First-principles data

Calculations on oxygen interstitial close to the amorphous ZrO2/amorphous Al2O3 interface (a-Al2O3, 1.2 Å from interface 2, neighbours 1 Al + 1 O + 1 Zr at q = 0, 2 Al + 1 Zr at q = -2) with HSE (remark: one site in one model; a metastable level; the defect moves or rebonds away from this site; not converged with the cell's size; its depth differs with its charge; this method missed its lab check; includes rebonding) yield a vertical level above valence band of amorphous ZrO2 (charge -1 to -2) of 4.03 eV, a relaxation energy after the vertical transition (charge -1 to -2) of 2.30 eV, a vertical level above valence band of amorphous ZrO2 (charge -2 to -1) of 0.24 eV, a relaxation energy after the vertical transition (charge -2 to -1) of 1.49 eV and a mass-weighted displacement ΔQ between the charge states (-1/-2) of 13.4 amu^½ Å.